Computed values

Fe3Pt2Ni5 in P4/mmm, tetragonal; SevenNet-l3i5 (machine-learned potential); ΔHf -0.08 eV per atom
PbSnZn2Se4 in R3m, rhombohedral; HSE; theoretical energy band gap 0.00 eV
PdCuSbSeS in Cmc2_1, orthorhombic; PBEsol+DMFT; theoretical energy band gap 0.00 eV
In3Ga3AsP5 in Pm, monoclinic; GFN1-xTB (tight binding); volume 25.5 Å^3/atom
Pt3PdTe8 in R-3m, rhombohedral; rev-vdW-DF2; volume 26.7 Å^3/atom
Pb3Zn2S5 in I4/mmm; HSE; electron effective mass 0.21 m_e
PbTeWO6 in P3, trigonal; GGA-PBEsol (remark: doubtful: two programs disagree under PBEsol); orientationally averaged effective hole mass (harmonic average) 1.148 m_e
C10H12N2O8S2 in P-1, -2% biaxial strain in the (001) plane; GLLB-SC (remark: doubtful: the k-points may have missed a band edge, or a crossing of bands); theoretical energy band gap 6.03 eV
SrCaCu2F8 in I422, tetragonal; SevenNet-0 (machine-learned potential) (remark: without LO-TO splitting); ω_max(Γ) 446 cm^-1
Mo2SSe3 in P1, triclinic; r²SCAN+rVV10; ΔE relative to the Pm configuration 19.94 meV atom⁻¹
Sr3TiPbO7 in I4mm; r²SCAN+rVV10; orientationally averaged effective hole mass (harmonic average) 0.570 m_e
Ni3Sb in P6_3/mmc, hexagonal, at 5 GPa; HSE; average DOS within approximately ±0.2 eV of the Fermi level 0.491 states/eV per atom
ScInGaTiO6 in R3, rhombohedral; DFT-LDA; average DOS within approximately ±0.2 eV of the Fermi level 0.538 states/eV per atom; DOS spin polarization near EF 90.80 %; largest atomic spin magnetic moment 0.701 μB
W2CoAg4Cu in P4/mmm, tetragonal, on the lattice of W2CoPt4Cu; GGA-PBEsol; magnetic moment per atom 0.57 Bohr magnetons per atom
ScCu2O4 in I41/a, on the lattice of GdCu2O4; GGA-PBEsol; shear sound speed (polycrystalline) 2.233 km/s; Debye temperature from elastic constants 338.0 K
HfRhAgSn in F-43m, cubic; LAK; volume 18.7 Å^3/atom